Simulation summary

BAl$_{6}$P$_{6}$As in R3m
functional: HSE
lowest optical phonon at the zone centre (negative if imaginary): 53.70 cm⁻¹

AuGaS2 in I-42d
functional: GGA-PBEsol
lowest optical phonon at the zone centre (negative if imaginary): -31.12 cm⁻¹

Sr$_{2}$ScBiO$_{6}$ in R-3
functional: MACE-MPA-0+D3(BJ) (machine-learned potential)
lowest optical phonon at the zone centre (negative if imaginary): -44.46 cm⁻¹

ScHfAl4 in F-43m
functional: GGA-PBEsol
lowest optical phonon at the zone centre (negative if imaginary): 145.3 cm⁻¹